band alignment (HSE06, as a correction to r²SCAN+rVV10) run on CdCl2 (space group I41/amd), (101) surface, against: Si finished: HSE06 conduction band offset relative to silicon = -0.02 eV, HSE06 valence band offset Ev(Si) − Ev(material) = 3.31 eV, lower of the electron and hole barrier heights from silicon calculated with HSE06 = -0.02 eV